| crystal | symmetry | system | theory | remark | highest zone-center phonon frequency [cm⁻¹] |
|---|---|---|---|---|---|
| Ag2 Eu1 Si2 | I4/mmm | - | optPBE-vdW | without LO-TO splitting | 427 |
| Y2S2Se | Immm | - | DFT (PBEsol) | without LO-TO splitting | 305 |
| S1 Te1 Ti1 | P-3m1 | -4.5% biaxial strain in (0001), no Poisson relaxation | r2SCAN+rVV10 | without LO-TO splitting | 409 |
| Pb4GeSn3 | Cmm2 | - | DFT (PBEsol) | without LO-TO splitting | 188 |
| Cs1 I2 Tl1 | R3m | - | PET-MAD-S 1.6 (machine-learned potential) | without LO-TO splitting | 69 |
| magnesium hydride (MgH2) | Pnma | - | DFT (PBEsol) | without LO-TO splitting | 1240 |
| Cd1 O7 Zn6 | R3m | - | MACE-MPA-0 (machine-learned potential) | without LO-TO splitting | 554 |
| silver aluminium sulfide (AgAlS2) | P3m1 | (10-10)-plane biaxial strain: -1% | DFT (PBEsol) | without LO-TO splitting | 450 |
| RbNaTeBr4Cl2 | C2 | - | DFT (r2SCAN) | without LO-TO splitting | 248 |
| TiAl3-type Pd3In | I4/mmm | -1% biaxial strain in the (110) plane | PET-OMAD-S (machine-learned potential) | without LO-TO splitting | 207 |
| Ni2 Ru1 Y3 | P4/mmm | - | DFT (PBEsol) | without LO-TO splitting | 204 |
| Ag1 Li1 Te1 | Pnma | - | DFT (r2SCAN) | without LO-TO splitting | 319 |